DFT results

Task: estimate the r2SCAN+rVV10 result for LaAg$_{3}$Sb$_{2}$ (Pmma).
Answer: volume 23.3 Å³ per atom

Q: What does r2SCAN+U+rVV10 give for VN$_{2}$O$_{7}$ (Pbca) (spin-unpolarized)?
A: The volume is 13.6 Å³ per atom.

Task: estimate the DFT (r2SCAN) result for ZnScO$_{2}$ (P$\bar{6}$m2).
Answer: net magnetic moment 0.00 μB per atom

Task: estimate the DFT (r2SCAN) result for Y$_{6}$Fe$_{3}$Ni(100) surface (Amm2).
Answer: surface energy 1.17 J/m²